Calculated properties

Formula; System; Theory; Remark; Result
cation-deficient rocksalt Zn0.67Mg0.33O with 4.17% Ce and 4.17% compensating vacancies on the cation sublattice; zero external stress, random alloy modelled by one Zn28Mg16Ce2O48 SQS; HSE06 on r²SCAN+rVV10 geometries; this method missed its lab check; calculated bandgap (counting any defect levels) 3.28 eV
HfO2 in the monoclinic P21/c phase with cation-site fractions of 3.12% La and 3.12% Y and a compensating O-site vacancy fraction of 1.56%; zero external stress, random alloy modelled by one Hf30LaYO63 SQS; HSE06 on r²SCAN+rVV10 geometries; not checked against measurements; calculated bandgap (counting any defect levels) 5.07 eV
polar orthorhombic (Pca21) HfO2 with Ba on 6.25% of the cation sites and compensating vacancies on 3.12% of the O sites; (001) film at -2% biaxial strain, one quasi-random Hf30Ba2O62 cell, lowest unconstrained path found for polarization reversal in 32 formula units; HSE06 on r²SCAN+rVV10 geometries; -; calculated bandgap (at the transition state) 5.39 eV
antipolar orthorhombic (Pbca) ZrO2 with Be on 3.12% of the cation sites and compensating vacancies on 1.56% of the O sites; clamped to the polar phase's (001) plane at -2% biaxial strain, in its own lowest orientation, one quasi-random Zr31BeO63 cell; HSE06 on r²SCAN+rVV10 geometries; not checked against measurements; calculated bandgap (counting any defect levels) 5.31 eV
anatase-type TiO2–GeO2 superlattice with (100) stacking; 2 and 2 cation planes in turn, stress-free, space group Pmna; HSE06 on r²SCAN+rVV10 geometries; not checked against measurements; calculated bandgap 4.39 eV
Ga/P co-doped tetragonal Hf0.5Zr0.5O2 (P42/nmc) with 9.38% Ga and 9.38% P on the cation sites; zero external stress, random alloy modelled by one Hf13Zr13Ga3P3O64 SQS; r²SCAN; "not checked against measurements; the tetragonal cell is distorted, and is tetragonal only on average"; calculated bandgap (counting any defect levels) 4.23 eV
antipolar orthorhombic (Pbca) Hf0.5Zr0.5O2 with La on 12.5% of the cation sites and compensating vacancies on 3.12% of the O sites; clamped to the polar phase's (111) plane at 0% biaxial strain, in its own lowest orientation, one quasi-random Hf14Zr14La4O62 cell; HSE06 on r²SCAN+rVV10 geometries; not checked against measurements; calculated bandgap (counting any defect levels) 5.34 eV
Eu-substituted Pbca HfO2 (antipolar orthorhombic), Eu/(all cations) = 6.25%, compensating O vacancy site fraction = 1.56%; zero external stress, random alloy modelled by one Hf30Eu2O63 SQS; HSE06 on r²SCAN+rVV10 geometries; "not checked against measurements; 4f levels left out"; calculated bandgap (counting any defect levels) 5.59 eV
antipolar orthorhombic (Pbca) HfO2 with Sc on 3.12% of the cation sites and P on 3.12% of the cation sites; stress-free, one quasi-random Hf30ScPO64 cell; GGA-PBEsol; not checked against measurements; calculated bandgap (counting any defect levels) 4.01 eV
(Mg, Ge)-codoped w-GaN with Mg on 4.17% and Ge on 4.17% of cation sites; σ = 0, Ga44Mg2Ge2N48 SQS (one configuration), homogeneous P reversal, wurtzite → h-BN-like → inverted wurtzite; HSE06 on r²SCAN+rVV10 geometries; -; calculated bandgap (at the transition state) 2.65 eV
(Sr, Zr)-codoped w-AlN with Sr on 4.17% and Zr on 4.17% of cation sites; σ = 0, Al44Sr2Zr2N48 SQS (one configuration), homogeneous P reversal, wurtzite → h-BN-like → inverted wurtzite; HSE06 on r²SCAN+rVV10 geometries; -; calculated bandgap (at the transition state) 3.47 eV
polar orthorhombic (Pca21) HfO2 with Al on 3.12% of the cation sites and V on 3.12% of the cation sites; stress-free, one quasi-random Hf30AlVO64 cell, uniform polarization reversal with oxygen crossing the cation planes, through Pbcm; HSE06 on r²SCAN+rVV10 geometries; -; calculated bandgap (at the transition state) 3.04 eV